Simulation summary

crystal & symmetry & method & result \\
\hline
orthorhombic La$_5$IrSi$_2$ & Pnma & r2SCAN meta-GGA & electrons per atom (filled shells, La 5d) 2.1; band centre from the Fermi level (filled shells, La 5d) -1.86 eV; electrons per atom (filled shells, La 4f) 0.2; band centre from the Fermi level (filled shells, La 4f) -1.62 eV; electrons per atom (filled shells, Ir 5d) 7.9; band centre from the Fermi level (filled shells, Ir 5d) -2.93 eV \\
tetragonal SrPd$_2$SbAs & P4/nmm & r2SCAN meta-GGA & electrons per atom (filled shells, Pd 4d) 9.3; band centre from the Fermi level (filled shells, Pd 4d) -3.31 eV; electrons per atom (filled shells, Sb 5s) 1.6; band centre from the Fermi level (filled shells, Sb 5s) -9.79 eV; electrons per atom (filled shells, Sb 5p) 3.8; band centre from the Fermi level (filled shells, Sb 5p) -3.16 eV \\
triclinic Hf$_2$ON$_2$ & P1 & r2SCAN meta-GGA & electrons per atom (filled shells, Hf 5d) 1.9; band centre from the valence band top (filled shells, Hf 5d) -3.41 eV; electrons per atom (filled shells, O 2p) 5.0; band centre from the valence band top (filled shells, O 2p) -4.17 eV; electrons per atom (filled shells, N 2p) 4.2; band centre from the valence band top (filled shells, N 2p) -2.25 eV \\
BaLaFeTiO6 & F-43m & r2SCAN+U & electrons per atom (filled shells, Ba 5p) 5.9; band centre from the valence band top (filled shells, Ba 5p) -10.14 eV; electrons per atom (filled shells, La 5d) 1.1; band centre from the valence band top (filled shells, La 5d) -2.79 eV; electrons per atom (filled shells, La 4f) 0.2; band centre from the valence band top (filled shells, La 4f) -1.84 eV \\
C10H14DyN3O10 & P-1 & r2SCAN+rVV10 & electrons per atom (filled shells, C 2p) 2.7; band centre from the valence band top (filled shells, C 2p) -5.54 eV; electrons per atom (filled shells, O 2p) 4.5; band centre from the valence band top (filled shells, O 2p) -4.85 eV \\
W2Mn5SiB2 & P4/mbm & r2SCAN meta-GGA & electrons per atom (filled shells, B 2p) 2.7; band centre from the Fermi level (filled shells, B 2p) -4.56 eV \\
tetragonal Zr$_2$Pd$_9$Ge & P4/mmm & r2SCAN meta-GGA & electrons per atom (filled shells, Ge 4p) 2.6; band centre from the Fermi level (filled shells, Ge 4p) -4.56 eV \\
cubic ScAgAuGa & F$\bar{4}$3m & r2SCAN meta-GGA & electrons per atom (filled shells, Ga 4s) 1.3; band centre from the Fermi level (filled shells, Ga 4s) -6.81 eV; electrons per atom (filled shells, Ga 4p) 2.8; band centre from the Fermi level (filled shells, Ga 4p) -3.20 eV \\
monoclinic Sc$_6$SbP$_2$S$_3$ & C2/m & r2SCAN meta-GGA & electrons per atom (filled shells, P 3p) 4.1; band centre from the Fermi level (filled shells, P 3p) -3.55 eV; electrons per atom (filled shells, S 3p) 4.8; band centre from the Fermi level (filled shells, S 3p) -5.23 eV \\
trigonal Ba$_3$SnTa$_2$O$_9$ & P$\bar{3}$m1 & r2SCAN meta-GGA & electrons per atom (filled shells, Ba 5p) 5.9; band centre from the valence band top (filled shells, Ba 5p) -13.18 eV; electrons per atom (filled shells, Sn 5s) 1.7; band centre from the valence band top (filled shells, Sn 5s) -4.45 eV; electrons per atom (filled shells, Sn 5p) 1.0; band centre from the valence band top (filled shells, Sn 5p) -5.51 eV \\
monoclinic LiPaCl$_5$ & C2/c & r2SCAN+rVV10 & electrons per atom (filled shells, Pa 6d) 2.1; electrons per atom (filled shells, Pa 5f) 1.8; band centre from the valence band top (filled shells, Pa 5f) -1.54 eV; electrons per atom (filled shells, Cl 3p) 5.4; band centre from the valence band top (filled shells, Cl 3p) -3.96 eV \\
GdFeSb3 & Pbcm & r2SCAN meta-GGA & electrons per atom (filled shells, Sb 5s) 1.7; band centre from the Fermi level (filled shells, Sb 5s) -9.51 eV; electrons per atom (filled shells, Sb 5p) 3.5; band centre from the Fermi level (filled shells, Sb 5p) -3.10 eV \\
Y3Cu4P4O2 & I4/mmm & r2SCAN meta-GGA & electrons per atom (filled shells, Y 4d) 1.7; band centre from the Fermi level (filled shells, Y 4d) -3.84 eV; electrons per atom (filled shells, Cu 3d) 9.7; band centre from the Fermi level (filled shells, Cu 3d) -3.58 eV; electrons per atom (filled shells, P 3p) 4.0; band centre from the Fermi level (filled shells, P 3p) -3.99 eV \\
La7Ni5In6Ge3 & P-6 & r2SCAN meta-GGA & electrons per atom (filled shells, La 5d) 2.2; band centre from the Fermi level (filled shells, La 5d) -2.13 eV; electrons per atom (filled shells, La 4f) 0.2; band centre from the Fermi level (filled shells, La 4f) -1.35 eV; electrons per atom (filled shells, Ni 3d) 8.9; band centre from the Fermi level (filled shells, Ni 3d) -1.71 eV \\
hexagonal YTaN$_2$ & P6$_3$/mmc & r2SCAN meta-GGA & electrons per atom (filled shells, Y 4d) 1.6; band centre from the Fermi level (filled shells, Y 4d) -4.86 eV; electrons per atom (filled shells, Ta 5d) 3.3; band centre from the Fermi level (filled shells, Ta 5d) -4.01 eV; electrons per atom (filled shells, N 2p) 4.1; band centre from the Fermi level (filled shells, N 2p) -5.27 eV \\
TlPH2Se2 & C2/m & r2SCAN+rVV10 & electrons per atom (filled shells, Tl 6s) 1.9; band centre from the valence band top (filled shells, Tl 6s) -4.20 eV; electrons per atom (filled shells, Tl 6p) 0.9; electrons per atom (filled shells, P 3p) 3.0; electrons per atom (filled shells, H 1s) 0.9; band centre from the valence band top (filled shells, H 1s) -5.99 eV \\
BaScZn10 & Pmmm & r2SCAN meta-GGA & electrons per atom (filled shells, Ba 5p) 6.0; band centre from the Fermi level (filled shells, Ba 5p) -13.51 eV; electrons per atom (filled shells, Sc 3d) 2.3; band centre from the Fermi level (filled shells, Sc 3d) -1.59 eV; electrons per atom (filled shells, Zn 3d) 10; band centre from the Fermi level (filled shells, Zn 3d) -7.69 eV \\
orthorhombic Hf$_3$Ga$_2$Al$_2$ & Immm & r2SCAN meta-GGA & electrons per atom (filled shells, Hf 5d) 3.2; band centre from the Fermi level (filled shells, Hf 5d) -2.13 eV; electrons per atom (filled shells, Ga 4s) 0.9; band centre from the Fermi level (filled shells, Ga 4s) -7.83 eV; electrons per atom (filled shells, Ga 4p) 2.3; band centre from the Fermi level (filled shells, Ga 4p) -3.91 eV \\
BiScO3 & C2/m & r2SCAN meta-GGA & electrons per atom (filled shells, O 2p) 5.0; band centre from the valence band top (filled shells, O 2p) -2.61 eV \\
hexagonal KFe(HPO$_3$)$_2$ & P6$_3$mc & r2SCAN+U & electrons per atom (filled shells, P 3p) 1.5; band centre from the valence band top (filled shells, P 3p) -5.35 eV; electrons per atom (filled shells, O 2p) 5.1; band centre from the valence band top (filled shells, O 2p) -2.79 eV \\
tetragonal Sr$_2$Mg$_4$GaSn$_3$ & P$\bar{4}$m2 & r2SCAN meta-GGA & electrons per atom (filled shells, Sn 5p) 4.1; band centre from the Fermi level (filled shells, Sn 5p) -1.94 eV \\
hexagonal Sc$_6$WSb$_2$ & P$\bar{6}$2m & r2SCAN meta-GGA & electrons per atom (filled shells, Sc 3d) 1.8; band centre from the Fermi level (filled shells, Sc 3d) -1.53 eV; electrons per atom (filled shells, W 5d) 5.3; band centre from the Fermi level (filled shells, W 5d) -1.45 eV; electrons per atom (filled shells, Sb 5s) 1.6; band centre from the Fermi level (filled shells, Sb 5s) -9.95 eV \\
monoclinic AgZn$_5$Al$_4$ & C2/m & r2SCAN meta-GGA & electrons per atom (filled shells, Ag 4d) 9.8; band centre from the Fermi level (filled shells, Ag 4d) -5.90 eV; electrons per atom (filled shells, Zn 3d) 10; band centre from the Fermi level (filled shells, Zn 3d) -7.93 eV; electrons per atom (filled shells, Al 3p) 2.7; band centre from the Fermi level (filled shells, Al 3p) -4.38 eV \\
triclinic BaSrYWO$_6$ & P$\bar{1}$ & r2SCAN+U & electrons per atom (filled shells, O 2p) 5.0; band centre from the valence band top (filled shells, O 2p) -4.03 eV \\